At the r2SCAN level, Pb in Cu at 800 K shows a grain boundary segregation free energy of -0.847 eV, an E_seg,min of -1.33 eV and an excess volume per solute atom of 14.3 Å3. At the r2SCAN level, a solid solution of potassium in copper at a temperature of 650 K shows a grain boundary segregation free energy of -1.81 eV, an E_seg,min of -1.99 eV and an excess volume per solute atom of 16.7 Å3. According to r2SCAN, a solid solution of titanium in copper at a temperature of 650 K has a grain boundary segregation free energy of -0.418 eV, an E_seg,min of -0.527 eV and an excess volume per solute atom of 5.16 Å3. At the r2SCAN level, a solid solution of mercury in copper at a temperature of 550 K shows a grain boundary segregation free energy of -0.535 eV, an E_seg,min of -0.887 eV and an excess volume per solute atom of 9.76 Å3. At the r2SCAN level, a solid solution of cobalt in copper at a temperature of 600 K shows a grain boundary segregation free energy of -0.070 eV, an E_seg,min of -0.074 eV and an excess volume per solute atom of 0.419 Å3. At the r2SCAN level, a solid solution of barium in aluminum at a temperature of 900 K shows a grain boundary segregation free energy of -2.14 eV, an E_seg,min of -3.55 eV and an excess volume per solute atom of 32.8 Å3.